Calculated properties

According to DFT-HSE06, a boron-for-copper substitution in cuprite (Cu₂O) (remark: a further charge may be stable) has a lowest thermodynamically stable charge state of 0.00 e.
At the r2SCAN with HSE06 band edges level, Cr on Si's site in α-Si3N4 [P31c] (on the 6c site with 4 N neighbours at a mean 1.74 Å) (remark: a lower state may be missing; this method missed its lab check) shows a lowest thermodynamically stable charge state of -2 e.
According to DD-RSH-CAM, interstitial oxygen in InAl₇N₈ [Cm, no. 8] (alloy with ordered site occupancies) (remark: a lower state may be missing; this method missed its lab check) has a lowest thermodynamically stable charge state of -2 e.
According to r2SCAN+rVV10 with HSE06 band edges, an arsenic-for-molybdenum substitution in hexagonal MoTe₂ (remark: a charge may not be stable; this method missed its lab check) has a lowest thermodynamically stable charge state of -2 e.
At the r2SCAN+rVV10 with HSE06 band edges level, an aluminum-for-molybdenum substitution in 3R-MoS₂ [R3m, no. 160] (remark: a charge may not be stable; this method missed its lab check) shows a lowest thermodynamically stable charge state of -3 e.
According to DD-RSH-CAM, a lanthanum-for-yttrium substitution in YAl₃N₄ [Cm, no. 8] (alloy with ordered site occupancies) has a lowest thermodynamically stable charge state of 0.00 e.
At the r2SCAN+rVV10 with HSE06 band edges level, a carbon-for-germanium substitution in cristobalite-like GeSe₂ [I-42d, no. 122] (remark: a further charge may be stable; the carriers may be the host's own) shows a lowest thermodynamically stable charge state of -2 e.
According to DD-RSH-CAM, interstitial silicon in ZrO₂ [P4₂/nmc, no. 137] (remark: a further charge may be stable; a lower state may be missing; the guest may have taken a host atom's site; this method missed its lab check) has a lowest thermodynamically stable charge state of 0.00 e.
According to r2SCAN with HSE06 band edges, an arsenic-for-oxygen substitution in rutile SnO₂ (remark: a further charge may be stable; a lower state may be missing; this method missed its lab check) has a lowest thermodynamically stable charge state of 0.00 e.
According to r2SCAN with HSE06 band edges, Si on O's site in cubic SrTiO3 [Pm-3m] (remark: the perfect host is probably unstable at 0 K; a further charge may be stable) has a lowest thermodynamically stable charge state of 0.00 e.
According to DD-RSH-CAM, a sodium-for-germanium substitution in GeSi₃ [P-4m2, no. 115] (alloy with ordered site occupancies) (remark: a charge may not be stable; a further charge may be stable; this method missed its lab check) has a lowest thermodynamically stable charge state of -1 e.
According to r2SCAN+rVV10 with HSE06 band edges, a chromium-for-germanium substitution in α-GeTe [R3m, no. 160] (remark: this method missed its lab check) has a lowest thermodynamically stable charge state of -1 e.
At the DFT-HSE06 level, interstitial Ti in 4H-SiC [P63mc] (remark: a lower state may be missing; this method missed its lab check) shows a lowest thermodynamically stable charge state of 0.00 e.
According to DD-RSH-CAM, interstitial Zn in wurtzite CdSe [P63mc] (remark: a further charge may be stable; a lower state may be missing; this method missed its lab check) has a lowest thermodynamically stable charge state of 0.00 e.
According to DFT-HSE06, an indium-for-molybdenum substitution in 2H-MoSe₂ (remark: a charge may not be stable; not checked against measurements) has a lowest thermodynamically stable charge state of -2 e.
According to DD-RSH-CAM, a molybdenum-for-scandium substitution in ScAl₇N₈ [Cm, no. 8] (alloy with ordered site occupancies) (remark: a charge may not be stable) has a lowest thermodynamically stable charge state of -2 e.
At the r2SCAN+rVV10 with HSE06 band edges level, interstitial magnesium in romarchite (SnO) (remark: a lower state may be missing; a further charge may be stable; this method missed its lab check) shows a lowest thermodynamically stable charge state of 0.00 e.
According to r2SCAN with HSE06 band edges, interstitial silver in quartz (SiO₂) [P3₂21, no. 154] (remark: a lower state may be missing; a further charge may be stable) has a lowest thermodynamically stable charge state of -1 e.
At the r2SCAN+rVV10 with HSE06 band edges level, interstitial nickel in As₂Se₃ [C2/m, no. 12] (remark: a lower state may be missing; a further charge may be stable; this method missed its lab check) shows a lowest thermodynamically stable charge state of 0.00 e.
According to r2SCAN with HSE06 band edges, interstitial arsenic in rhombohedral LiNbO₃ [R3c, no. 161] (remark: a lower state may be missing; a charge may not be stable; a further charge may be stable) has a lowest thermodynamically stable charge state of -1 e.
According to r2SCAN with HSE06 band edges, interstitial O in CaF2 [Fm-3m] (remark: a lower state may be missing; the guest may have taken a host atom's site) has a lowest thermodynamically stable charge state of -2 e.
According to DD-RSH-CAM, a nickel-for-aluminum substitution in YAG (Y₃Al₅O₁₂) (substitutional site 16a, coordination number 6 with O ligands, mean bond length at the site 1.92 Å) (remark: a charge may not be stable; the carriers may be the host's own; this method missed its lab check) has a lowest thermodynamically stable charge state of -2 e.
According to r2SCAN with HSE06 band edges, interstitial manganese in zinc-blende GeSi (remark: a lower state may be missing) has a lowest thermodynamically stable charge state of 0.00 e.
According to DD-RSH-CAM, a strontium-for-tungsten substitution in 2H-WSe₂ (remark: a further charge may be stable; a charge may not be stable) has a lowest thermodynamically stable charge state of -2 e.
At the r2SCAN with HSE06 band edges level, a gold-for-gallium substitution in GaAs shows a lowest thermodynamically stable charge state of -2 e.
According to DFT-HSE06, interstitial fluorine in B-Ta₂O₅ (remark: a lower state may be missing; this method missed its lab check) has a lowest thermodynamically stable charge state of -1 e.
According to DD-RSH-CAM, a zirconium-for-yttrium substitution in cubic Y₂O₃ (substitutional site 8a, coordination number 6 with O ligands, mean bond length at the site 2.28 Å) (remark: a lower state may be missing; the carriers may be the host's own; a charge may not be stable; a further charge may be stable; this method missed its lab check) has a lowest thermodynamically stable charge state of -1 e.
At the DFT-HSE06 level, interstitial As in Al7BN8 [Cm] (an ordered alloy) (remark: a lower state may be missing; a charge may not be stable; a further charge may be stable; the carriers may be the host's own; this method missed its lab check) shows a lowest thermodynamically stable charge state of -3 e.
According to r2SCAN with HSE06 band edges, a germanium-for-hafnium substitution in HfZrO₄ [P2₁, no. 4] (alloy with ordered site occupancies) has a lowest thermodynamically stable charge state of -2 e.
According to DFT-HSE06, interstitial Cu in alpha-Al2O3 [R-3c] (remark: a further charge may be stable; a lower state may be missing; the carriers may be the host's own; a charge may not be stable; this method missed its lab check) has a lowest thermodynamically stable charge state of -1 e.
According to DFT-HSE06, a substitutional barium dopant in Ge (remark: a further charge may be stable; a charge may not be stable; this method missed its lab check) has a lowest thermodynamically stable charge state of -2 e.
According to DD-RSH-CAM, an iridium-for-hafnium substitution in monoclinic HfO₂ [P2₁/c, no. 14] (remark: a further charge may be stable) has a lowest thermodynamically stable charge state of -3 e.